{"formula": "monoclinic C18H12N2O2", "sg": "C2", "case": "under an applied pressure of 4 GPa", "xc": "r2SCAN+D3(BJ)", "change in volume [%]": -16.98}
{"formula": "In2SbAs", "sg": "P-6m2", "case": "at 4 GPa", "xc": "r2SCAN", "change in volume [%]": -5.563}
{"formula": "Ni2In-type MnNiSi", "case": "under an applied pressure of 1.5 GPa", "xc": "PBEsol", "change in volume [%]": -0.758}
{"formula": "trigonal C6H10O3", "sg": "P3_2", "case": "under an applied pressure of 6 GPa", "xc": "r2SCAN+D3(BJ)", "change in volume [%]": -20.20}
{"formula": "rhombohedral ordered In2Se0.5S0.5", "sg": "R-3m", "case": "under an applied pressure of 1 GPa", "xc": "r2SCAN", "change in volume [%]": -3.162}
{"formula": "rhombohedral Sn3Zn2Te5", "sg": "R-3m", "case": "under an applied pressure of 4 GPa", "xc": "r2SCAN", "change in volume [%]": -6.749}
{"formula": "rhombohedral Cd6S5Te", "sg": "R3", "case": "under an applied pressure of 3 GPa", "xc": "HSE06", "change in volume [%]": -4.821}
{"formula": "tetragonal Fe6CoPt2Ni", "sg": "P4mm", "case": "under an applied pressure of 7.5 GPa", "xc": "r2SCAN", "change in volume [%]": -3.373}